Simulation summary

Within r²SCAN on HSE06 geometries, a vacancy of B next to interstitial H in h-BN [P63/mmc] (at the measured lattice, charge 0, spin 1, about C2v symmetry, nucleus: B with 3 N at 1.40 to 1.45 Å, 1.4 Å from the atom with the most spin, mean of 2 alike, the lower in isotropic coupling's size of 2 such) (remark: in a test radical the isotropic part was over 25% off the all-electron value) is found to have an isotropic ¹¹B hyperfine coupling constant of -9.73 MHz and a dipolar hyperfine coupling T of ¹¹B (A∥ = a$_{iso}$ + 2T) of 3.34 MHz.